Simulation summary

We ran r²SCAN on the (010) surface of Cd3S2Se in Fdd2 (12.5 Å film) and found that its surface energy is 0.41 J/m2.